{"compound": "fcc Cu Σ7 (321)[1̄11] symmetrical tilt boundary containing Mn", "system": "substituting for Cu 1.1 Å from the boundary plane, one solute atom per 0.96 nm²", "method": "DFT (r2SCAN)", "remark": "this method missed its lab check", "segregation energy relative to a substitutional site in bulk Cu (negative = favorable segregation) [eV]": -0.13}